compound	system	theory	remark	¹⁷O quadrupolar coupling constant C_Q [MHz]	quadrupolar asymmetry
amorphous indium gallium zinc oxide with an atomic ratio of In:Ga:Zn = 1:3:6	O atom (bonded to 1 In and 3 Zn; 3.43 Å from the defect) at two interstitial H from a split H2 (charge 0; as one H on metal and a hydroxyl; the metals nearest to either H are Zn at 1.7 Å, Zn at 1.8 Å, Ga at 2.3 Å, Zn at 2.5 Å and In at 2.7 Å)	r2SCAN meta-GGA	such values missed their lab check; a learned potential made the glass; the sign means little, as η is near 1	-1.67	0.91
amorphous ternary oxide containing gallium and zinc in a mole ratio of 5 to 1	O atom (bonded to 3 Ga at 1.83 to 1.93 Å) (the lower in coupling of 2 such), quenched structure 8, no defects	r2SCAN meta-GGA	such values missed their lab check; a learned potential made the glass	5.42	0.72